Computed values

## V2PdC (R-3m)
DFT (r2SCAN) results
field gradient Vzz (V): 1.49 ×10²¹ V/m²
field gradient's asymmetry (V): 0.00
quadrupole coupling size (V): 1.87 MHz
highest NQR line (V): 0.401 MHz
field gradient Vzz (Pd): 4.34 ×10²¹ V/m²
field gradient's asymmetry (Pd): 0.00

## Cu$_6$Au$_3$Ga (P2$_1$/m)
DFT (r2SCAN) results
states at Fermi level with spin-orbit coupling: 0.29 per eV per atom

## rhombohedral Cr2Se3 (R-3)
DFT (r2SCAN) results
bulk modulus: 62 GPa

## TlOsF$_6$ (R$\bar{3}$m)
hybrid DFT (HSE06) results
calculated least direct gap: 3.60 eV